First-principles data

compound	space group	theory	formation energy [eV/atom]
RbSi2O4(OH)	Pna2_1, no. 33	r2SCAN meta-GGA	-2.58
ordered Mg4.5Zn0.5Ga	P4/mmm, no. 123	r2SCAN meta-GGA	-0.05
CrNiP2	P6_3/mmc, no. 194	r2SCAN meta-GGA	-0.43
Tl4HgCl6	P4/mnc	r²SCAN+rVV10	-1.13
Ni3Pt2Au	P4/mmm, no. 123	r2SCAN meta-GGA	-0.04
MnNi2Cu	I-4m2, no. 119	r2SCAN meta-GGA	-0.10
MnNi4Zn3	R-3m, no. 166	r2SCAN meta-GGA	-0.25
CsYInSe3	P21/m	r²SCAN+rVV10	-1.52
Ba3HfRu2O9	P6_3/mmc, no. 194	r2SCAN meta-GGA	-2.58
Ti6CoNi2	Amm2, no. 38	r2SCAN meta-GGA	-0.20
Nb2Fe5AlB2	P4/mbm	r2SCAN meta-GGA	-0.24
ScCoRhIn	F-43m, no. 216	r2SCAN meta-GGA	-0.55
Pt6In2BP	I4mm, no. 107	r2SCAN meta-GGA	-0.44
Ni3TiS4	P-43m, no. 215	r2SCAN meta-GGA	-0.73
Ba2SmCu3O6	P4/mmm, no. 123	r²SCAN+U	-2.18
Ca2Co3O8	P6_3mc, no. 186	r²SCAN+U	-1.65
ScZnIn2	Ama2, no. 40	r2SCAN meta-GGA	-0.30
SrNi2Ir	Pmmn, no. 59	r2SCAN meta-GGA	-0.14
Ca2HfTaP4	P2/m	r2SCAN meta-GGA	-1.25
Ba3Mg3Zn2	Cmcm, no. 63	r2SCAN meta-GGA	-0.04
Rb2Pu2Br7	Cmmm, no. 65	r²SCAN+U	-1.99
K3Cu2Br7	I4/mmm, no. 139	r²SCAN+rVV10	-1.18
C13H14FNO7S	P2_1, no. 4	r²SCAN+rVV10	-0.52
MoP	Pnma, no. 62	r2SCAN meta-GGA	-0.61
Ni6CuZn5	Immm, no. 71	r2SCAN meta-GGA	-0.21
Sc3Cu2Zn	P4/mmm, no. 123	r2SCAN meta-GGA	-0.31
TmNiGa4	Cmcm, no. 63	r2SCAN meta-GGA	-0.55
HfTa(AsO4)3	R3c	r2SCAN meta-GGA	-2.14
SnC5ONH4SCl	P-1, no. 2	r²SCAN+rVV10	-0.19
Rb2TlBiF6	P21/c	r2SCAN meta-GGA	-2.60
BaCa2Cu	Cmcm, no. 63	r2SCAN meta-GGA	0.02
C18H16N2O6	P-1, no. 2	r²SCAN+rVV10	-0.31